- a-InGaZnO$_4$ model prepared by cooling at 270 K/ps, Ga atom (bonded to 4 O; 3.45 Å from the defect) at an O vacancy holding two H (charge +2; as one H on metal and a hydroxyl; the missing O was bonded to 2 Ga and 1 Zn; nearest metals Ga at 1.8 Å, Zn at 1.9 Å, Ga at 2.4 Å, In at 2.8 Å and Zn at 3.6 Å): r²SCAN (remark: such values missed their lab check; a learned potential made the glass; includes a lasting rearrangement of the glass) quadrupole coupling C_Q of ⁷¹Ga -23.1 MHz, field-gradient asymmetry η 0.24